Simulation summary

A surface Ta atom (bonded to 5 N, and to C of the adsorbate; 0.5 Å below the adsorbate-free surface's top heavy atom; one of 2 alike) beside reacted InMe3 (split into CH3In (on Ta) and 2 × CH3 (on Ta)) on clean c-TaN(100) with a distorted structure (at a coverage of 0.65/nm²) was studied in PBEsol ΔSCF on r2SCAN+rVV10 geometries (remark: its lab check passed, but had no case like this; the thin slab distorts; the surface is metastable, as it has a lower form; the slab is probably too thin, so it may be 0.4 eV off; other products may be lower), where its Ta 4f7/2 CLS relative to the substrate component equals -0.27 eV.